Calculated properties

When antiperovskite Fe3AgN is calculated with DFT (r2SCAN), the field gradient Vzz (Fe) is -3.65 ×10²¹ V/m², the field gradient's asymmetry (Fe) is 0.00, the field gradient Vzz (Ag) is 0.00 ×10²¹ V/m² and the field gradient Vzz (N) is 0.00 ×10²¹ V/m².